Formula, Space group, Method, E_f [eV atom⁻¹]
MoCoP2, P63/mmc, r2SCAN, -0.62